First-principles data

Sr2CaGeN in P4/mmm; r²SCAN+rVV10; magnetisation μ_0M: 0.011 T; spin polarization of the density of states at the Fermi level: -3 %
(O₂)BiF₆ in P1̄; r²SCAN+rVV10; stiffness matrix element C11: 37.6 GPa; stiffness matrix element C12: 12.4 GPa; stiffness matrix element C13: 11.3 GPa; stiffness matrix element C22: 28.4 GPa; stiffness matrix element C23: 13.5 GPa; stiffness matrix element C33: 44.4 GPa
TiNbMn2 in P4/mmm; r2SCAN; EFG asymmetry parameter η at the Mn site: 0.43; Mn NQCC (absolute value): 3.50 MHz; max. NQR freq. (Mn): 1.02 MHz
SrAgGa₃ in Cmcm; r2SCAN; imaginary part of the interband dielectric function at 3 eV: 13; imaginary part of the interband dielectric function at 5 eV: 4.9
Ca₃Ni₆IrB₂ in R3̄m; r2SCAN; electronic density of states at the Fermi level N(E_F): 0.54 per eV per atom
BaCu₂GeS₄ in I222; r2SCAN; m_e* along c: 0.37 mₑ; electron effective mass along the a axis: 0.44 mₑ; electron effective mass along b: 0.65 mₑ
Cr₄O(PO₄)₂ in P2₁/c; r²SCAN+U; maximum sphere-projected spin moment: 3.12 μB; altermagnetic stabilisation energy, min E_other − min E_AM: -2.3 meV per magnetic atom
TiNb₃In₂C₂ in P3m1; r2SCAN; rigidity modulus: 102 GPa; Young modulus: 252 GPa; Poisson ratio: 0.24; volumetric mass density: 7.73 g/cc; bulk modulus −V(∂P/∂V): 163 GPa; A_U: 0.01
Mn₃Ti₃Sb₂O₁₆ in P1; r²SCAN+U; rigidity modulus: 61.5 GPa; Young modulus: 160 GPa; Poisson ratio: 0.30; volumetric mass density: 4.78 g/cc; bulk modulus −V(∂P/∂V): 129 GPa; A_U: 0.18
BaNiIrO6 in P312; r²SCAN+U; heat of formation: -1.39 eV/atom
Ba₂NiRhGa₆ in R3̄m; r2SCAN; Ga 4s orbital occupancy per atom: 1.2; occupied Ga 4s band centre relative to E_F: -6.43 eV; Ga 4p orbital occupancy per atom: 2.3; occupied Ga 4p band centre relative to E_F: -3.07 eV
AgPbMn₂Cl₈ in P1̄; HSE06; maximum absolute local magnetic moment on Mn (atomic-sphere integration): 4.36 μB; maximum absolute local magnetic moment on Ag (atomic-sphere integration): 0.20 μB
calcium zirconium trioxide in Pnma; r2SCAN; electron band mass: 3.80 mₑ
Sc₂MgInC in P4/mmm; r2SCAN; bare intraband plasma frequency ħω_p: 4.05 eV; lowest of the three principal unscreened plasma energies: 3.91 eV; lowest bulk plasmon energy: 12.93 eV; solar absorptance at zero transmittance: 50 %; visible light transmittance of a 10 nm film: 37 %; width of the hyperbolic frequency range: 0.00 eV
Y₃AsS₂ in P3̄m1; HSE06; computed band gap E_g: 0.00 eV
ZnAl₄S₇ in Pmn2₁; r²SCAN+rVV10; energy above hull (E_hull): 102 meV/atom; energy of cohesion: 4.32 eV/atom; volumetric mass density: 2.29 g/cc